At the r2SCAN level, BaScMg2 in P4/mmm shows an E_f of 0.0 eV per atom. At the r2SCAN level, KNbV2O8 in Pnma shows an E_f of -2.7 eV per atom. According to r2SCAN+rVV10, Li2AgPbCl6 in C2/c has an E_f of -1.4 eV per atom. At the r2SCAN level, Hf3RhIrCuAl3 in P-6 shows an E_f of -0.8 eV per atom. At the r2SCAN level, Y6Rh2S in P21/c shows an E_f of -0.9 eV per atom. At the r2SCAN+U+rVV10 level, CsHgCrBr6 in P312 shows an E_f of -1.0 eV per atom. According to r2SCAN+rVV10, SrPb2MgCl8 in P2/m has an E_f of -1.9 eV per atom. At the r2SCAN level, wurtzite-derived MnGeN2 shows an E_f of -0.4 eV per atom. According to r2SCAN+rVV10, Tl2SeF in P4/nmm has an E_f of -1.1 eV per atom. At the r2SCAN level, Sc4Ga2O in I4/mmm shows an E_f of -1.3 eV per atom. At the r2SCAN+U level, Cs2BaV3F12 in C2/m shows an E_f of -3.4 eV per atom. According to r2SCAN+rVV10, HoCl2F in Immm has an E_f of -3.3 eV per atom. According to r2SCAN+U, SrMn3(BO3)4 in C2 has an E_f of -2.5 eV per atom. According to r2SCAN+U, Mg3FeAl12Si4O24(BO3)4 in Pm has an E_f of -3.2 eV per atom. According to r2SCAN+U, Cu2F3 in Imm2 has an E_f of -1.5 eV per atom. At the r2SCAN level, NdZn3 in Pnma shows an E_f of -0.4 eV per atom. According to r2SCAN+rVV10, CaPaBr6 in C2/m has an E_f of -1.9 eV per atom. At the r2SCAN+rVV10 level, Ag2HfTe3 in P21/m shows an E_f of -0.5 eV per atom. According to r2SCAN+rVV10, Bi7IrBr12 in R-3m has an E_f of -0.7 eV per atom. According to r2SCAN, Nb2GeB in P63/mmc has an E_f of -0.6 eV per atom. According to r2SCAN, Heusler Ru2MnGa has an E_f of -0.3 eV per atom. At the r2SCAN+U level, ScMoO2 in C2/c shows an E_f of -2.6 eV per atom. According to r2SCAN+rVV10, C14H12BrNO in P-1 has an E_f of -0.1 eV per atom. At the r2SCAN level, TaCrPt2 in P4/mmm shows an E_f of -0.5 eV per atom.